Calculated properties

compound & space group & method & lowest ω$_{opt}$(Γ) (< 0 if imaginary) [1/cm] \\
\hline
Nb$_2$Cu$_3$ & #71 & SevenNet-0 (machine-learned potential) & 22.78 \\